First-principles data

When diffusion of the interstitial O along the Σ3 (112)[1-10] symmetric tilt grain boundary in CsCl-type RhAl is calculated with RPBE (remark: not checked against measurements), the segregation energy from the same defect in bulk RhAl (negative if bound) is -1.56 eV.